DFT results

RPBE run on In1 Rh1 Sn1(010) surface (Fmmm) finished: adsorption energy of intact O₂ (RPBE) = -0.83 eV, RPBE dissociative adsorption energy of O₂ (adjacent fragments) = -3.47 eV